amorphous multicomponent oxide with In, Ga and Zn cations in a mole ratio of 1:1:2, Zn atom (bonded to 4 O; 3.59 Å from the defect) at an O vacancy holding two H (charge +2; as one H on metal and a hydroxyl; the missing O was bonded to 1 In and 3 Zn; nearest metals Zn at 2.0 Å, Zn at 2.0 Å, In at 2.1 Å, Zn at 2.4 Å and Zn at 3.6 Å)
functional: DFT-r2SCAN
remark: not checked against measurements; a learned potential made the glass; without the cell's charged background, about 0.2 eV higher per unit of positive charge; with the core hole its sign may differ
initial-state ΔBE(Zn 1s) vs. the Zn mean in the defect-free film: -0.13 eV
defect-induced initial-state shift in the Zn 1s binding energy of the same atom: 0.07 eV

amorphous In-Ga-Zn oxide (In:Ga:Zn = 1:3:2), Zn atom (bonded to 4 O; 3.51 Å from the defect) at an O vacancy holding one H (charge +1; as H on metal; the missing O was bonded to 3 Ga; nearest metals Ga at 1.7 Å, Ga at 2.0 Å, Ga at 2.2 Å, Ga at 3.5 Å and Ga at 3.5 Å)
functional: DFT-r2SCAN
remark: not checked against measurements; a learned potential made the glass; without the cell's charged background, about 0.2 eV higher per unit of positive charge; with the core hole its sign may differ
initial-state ΔBE(Zn 1s) vs. the Zn mean in the defect-free film: 0.05 eV
defect-induced initial-state shift in the Zn 1s binding energy of the same atom: 0.09 eV

amorphous-phase InGaZnO4, Zn atom (bonded to 5 O; 3.68 Å from the defect) at an O vacancy (charge +2; the missing O was bonded to 2 In and 2 Ga; nearest metals Ga at 2.2 Å, In at 2.3 Å, Ga at 2.3 Å, In at 2.7 Å and Zn at 3.0 Å)
functional: DFT-r2SCAN
remark: not checked against measurements; a learned potential made the glass; includes a lasting rearrangement of the glass; without the cell's charged background, about 0.2 eV higher per unit of positive charge; with the core hole its sign may differ
initial-state ΔBE(Zn 1s) vs. the Zn mean in the defect-free film: -0.38 eV
defect-induced initial-state shift in the Zn 1s binding energy of the same atom: 0.03 eV

amorphous multicomponent oxide with In, Ga and Zn cations in a mole ratio of 5:1:6, Zn atom (bonded to 4 O; to 5 O without the defect; 3.80 Å from the defect) at an O vacancy holding one H (charge +1; as H on metal; the missing O was bonded to 1 In, 1 Ga and 1 Zn; nearest metals Zn at 1.8 Å, Ga at 2.0 Å, In at 2.7 Å, Zn at 3.3 Å and Zn at 3.4 Å)
functional: DFT-r2SCAN
remark: not checked against measurements; a learned potential made the glass; without the cell's charged background, about 0.2 eV higher per unit of positive charge; with the core hole its sign may differ
initial-state ΔBE(Zn 1s) vs. the Zn mean in the defect-free film: 0.21 eV
defect-induced initial-state shift in the Zn 1s binding energy of the same atom: 0.26 eV

Ga-Zn-O in the amorphous phase (Ga:Zn at. ratio 2:1), Zn atom (bonded to 4 O; to 5 O without the defect; 2.49 Å from the defect) at an O vacancy holding two H (charge 0; as two H on metals; the missing O was bonded to 3 Ga; nearest metals Ga at 1.6 Å, Ga at 2.2 Å, Ga at 3.1 Å, Zn at 3.2 Å and Ga at 3.3 Å)
functional: DFT-r2SCAN
remark: not checked against measurements; a learned potential made the glass; with the core hole its sign may differ
initial-state ΔBE(Zn 1s) vs. the Zn mean in the defect-free film: 0.20 eV
defect-induced initial-state shift in the Zn 1s binding energy of the same atom: 0.36 eV

amorphous multicomponent oxide with In, Ga and Zn cations in a mole ratio of 4:1:1, Zn atom (bonded to 4 O; to 5 O without the defect; 2.09 Å from the defect) at an O vacancy (charge +2; the missing O was bonded to 3 In and 1 Zn; nearest metals Zn at 2.1 Å, In at 2.4 Å, In at 2.7 Å, In at 2.8 Å and Ga at 3.2 Å)
functional: DFT-r2SCAN
remark: not checked against measurements; a learned potential made the glass; includes a lasting rearrangement of the glass; without the cell's charged background, about 0.2 eV higher per unit of positive charge; with the core hole its sign may differ
initial-state ΔBE(Zn 1s) vs. the Zn mean in the defect-free film: 0.29 eV
defect-induced initial-state shift in the Zn 1s binding energy of the same atom: 0.42 eV

amorphous multicomponent oxide with In, Ga and Zn cations in a mole ratio of 1:2:1, Zn atom (bonded to 4 O; to 5 O without the defect; 3.05 Å from the defect) at interstitial H (charge -1; as a hydroxyl; nearest metals Ga at 2.4 Å, In at 2.5 Å, Ga at 2.8 Å, Ga at 2.9 Å and In at 3.0 Å)
functional: DFT-r2SCAN
remark: not checked against measurements; a learned potential made the glass; it may ionize in a larger cell; metals trap two of the electrons, and in HSE06 such forms are almost never as stable as charge +1; includes a lasting rearrangement of the glass; without the cell's charged background, about 0.2 eV higher per unit of positive charge; with the core hole its sign may differ
initial-state ΔBE(Zn 1s) vs. the Zn mean in the defect-free film: 0.41 eV
defect-induced initial-state shift in the Zn 1s binding energy of the same atom: 0.29 eV

amorphous multicomponent oxide with In, Ga and Zn cations in a mole ratio of 1:3:6, Zn atom (bonded to 5 O; 3.39 Å from the defect) at an O vacancy (charge +2; the missing O was bonded to 1 Ga and 3 Zn; nearest metals Zn at 1.9 Å, Zn at 2.4 Å, Ga at 2.8 Å, Zn at 3.0 Å and Zn at 3.1 Å)
functional: DFT-r2SCAN
remark: not checked against measurements; a learned potential made the glass; without the cell's charged background, about 0.2 eV higher per unit of positive charge; with the core hole its sign may differ
initial-state ΔBE(Zn 1s) vs. the Zn mean in the defect-free film: 0.00 eV
defect-induced initial-state shift in the Zn 1s binding energy of the same atom: 0.08 eV

Ga-Zn-O in the amorphous phase (Ga:Zn at. ratio 5:1), Zn atom (bonded to 4 O; 3.28 Å from the defect) at interstitial H (charge -1; as H on metal; nearest metals Ga at 1.5 Å, Ga at 2.0 Å, Ga at 3.2 Å, Zn at 3.3 Å and Ga at 3.6 Å)
functional: DFT-r2SCAN
remark: not checked against measurements; a learned potential made the glass; usually not the lowest form at this charge; includes a lasting rearrangement of the glass; without the cell's charged background, about 0.2 eV higher per unit of positive charge; with the core hole its sign may differ
initial-state ΔBE(Zn 1s) vs. the Zn mean in the defect-free film: -0.21 eV
defect-induced initial-state shift in the Zn 1s binding energy of the same atom: -0.18 eV

amorphous In-Zn oxide (In:Zn = 1:3), Zn atom (bonded to 4 O; 3.48 Å from the defect) at interstitial H (charge -1; as H on metal; nearest metals Zn at 1.7 Å, Zn at 1.7 Å, Zn at 2.6 Å, Zn at 2.6 Å and Zn at 2.7 Å)
functional: DFT-r2SCAN
remark: not checked against measurements; a learned potential made the glass; usually not the lowest form at this charge; without the cell's charged background, about 0.2 eV higher per unit of positive charge; with the core hole its sign may differ
initial-state ΔBE(Zn 1s) vs. the Zn mean in the defect-free film: -0.18 eV
defect-induced initial-state shift in the Zn 1s binding energy of the same atom: 0.00 eV

Ga-Zn-O in the amorphous phase (Ga:Zn at. ratio 1:2), Zn atom (bonded to 4 O and 1 H; to 5 O without the defect; 1.66 Å from the defect) at an O vacancy holding one H (charge -1; as H on metal; the missing O was bonded to 2 Ga and 1 Zn; nearest metals Ga at 1.6 Å, Ga at 1.7 Å, Zn at 2.1 Å, Zn at 2.6 Å and Zn at 3.5 Å)
functional: DFT-r2SCAN
remark: not checked against measurements; a learned potential made the glass; metals trap two of the electrons, and in HSE06 such forms are almost never as stable as charge +1; without the cell's charged background, about 0.2 eV higher per unit of positive charge; with the core hole its sign may differ
initial-state ΔBE(Zn 1s) vs. the Zn mean in the defect-free film: 0.29 eV
defect-induced initial-state shift in the Zn 1s binding energy of the same atom: 0.29 eV

amorphous multicomponent oxide with In, Ga and Zn cations in a mole ratio of 1:1:4, Zn atom (neighbours O at 2.02, 2.02, 2.03, 2.14 and 2.33 Å; nearest metal Zn at 2.83 Å), defect-free, quenched sample 1
functional: DFT-r2SCAN
remark: not checked against measurements; a learned potential made the glass
initial-state ΔBE(Zn 1s) vs. the Zn mean in the defect-free film: 0.02 eV